rhombohedral Pb4MgS5 [No. 166] / TPSS (remark: doubtful: it includes the strain energy of another functional's geometry) / E_f -0.74 eV/atom
hexagonal Mo2BGe [No. 194] / r2SCAN+SOC / E_f -0.24 eV/atom
tetragonal TiTaWPt [No. 99] / HSE (remark: doubtful: it includes the strain energy of another functional's geometry) / E_f -0.50 eV/atom
NaBTiO4 [I-4] / HSE / E_f -2.70 eV/atom
MgY2Cd [P4mm] / PET-OMat-S (machine-learned potential) / E_f -0.14 eV/atom
TiRuAl2 [P4/mmm] / OFR2 / E_f -0.52 eV/atom
monoclinic Zr3Ir6FeCo2 [No. 12] / optB88-vdW (remark: not the ground state; doubtful: it includes the strain energy of another functional's geometry) / E_f -0.57 eV/atom
TaNbMo2 [C2/m] / r2SCAN+D3(BJ)-ATM+SOC / E_f -0.09 eV/atom
rhombohedral Cd2Zn5S5Te2 [No. 160] / GGA-PBEsol / E_f -0.60 eV/atom
tetragonal VTa [No. 129] / MACE-MPA-0 (machine-learned potential) / E_f 0.04 eV/atom
triclinic K3LuBrCl5 [No. 1] / r²SCAN / E_f -2.37 eV/atom
tetragonal Ag2InGaSe4 [No. 82] / GGA-PBEsol / E_f -0.39 eV/atom